{"formula": "hexafluorobutadiene adsorbed on α-cristobalite SiO2(101) with 2.4 OSiMe3 and 2.4 OH per nm²", "case": "coverage 0.61 per nm², intact", "xc": "HSE06-D3//r²SCAN+rVV10", "remark": "not checked against measurements; one of several forms of this termination; at best metastable, as a reacted form is lower in r2SCAN+rVV10", "ΔE_ads (negative means binding) [eV]": -0.40}
{"formula": "atomic F on the H-terminated Si(110) surface, with every outermost Si atom capped by one H", "case": "coverage 0.80 per nm²", "xc": "ωB97M-V//r²SCAN+rVV10", "remark": "not checked against measurements; a bond of the surface opens", "ΔE_ads (negative means binding) [eV]": -3.26, "adsorption energy referenced to half a gas-phase F2 molecule [eV]": -2.44}
{"formula": "CF2/diamond(100)-(2×1) with one H on every dimer atom", "case": "coverage 0.99 per nm², intact", "xc": "rev-vdW-DF2//r²SCAN+rVV10", "remark": "not checked against measurements", "ΔE_ads (negative means binding) [eV]": -0.15}
{"formula": "cyclo-C(CH3)CH2CH2CH2CH adsorbed on the Al/Sc-terminated Al3Sc(111) surface", "xc": "rev-vdW-DF2", "remark": "this method missed its lab check", "binding energy to the surface (negative if bound) [eV]": -0.66, "formation energy with CH4(g) and H2(g) as reference states [eV]": 4.59}
{"formula": "SiCl3I adsorbed on Si-terminated NbSi2(10-12)", "xc": "rev-vdW-DF2", "remark": "this method missed its lab check", "binding energy to the surface (negative if bound) [eV]": -0.57, "formation energy w.r.t. HCl(g) + SiH4(g) + HI(g) + H2(g) [eV]": -3.57}
{"formula": "Ni(PF3)4 adsorbed on hydroxylated α-Al2O3(0001), with 15.3 bridging OH per nm²", "case": "coverage 0.73 per nm², intact", "xc": "rev-vdW-DF2//r²SCAN+rVV10", "remark": "not checked against measurements", "ΔE_ads (negative means binding) [eV]": -0.58}
{"formula": "PF3 adsorbed on P-precovered Ru(0001) with 5.9 P atoms per nm²", "case": "1.02 nm² cell", "xc": "RPBE//rev-vdW-DF2", "remark": "the same calculation in rev-vdW-DF2 missed its lab check on clean surfaces; the surface itself rearranges; an adsorbed state may be short-lived", "binding energy to the surface (negative if bound) [eV]": -0.51, "E_ads − E_ads(clean surface), positive if weaker [eV]": 0.70}
{"formula": "Hdmap adsorbed on Si-terminated NiSi2(111)", "case": "Hdmap: 1-dimethylamino-2-propanol", "xc": "rev-vdW-DF2", "remark": "this method missed its lab check", "binding energy to the surface (negative if bound) [eV]": -1.06, "formation energy w.r.t. CH4(g) + H2O(g) + NH3(g) + H2(g) [eV]": 3.45}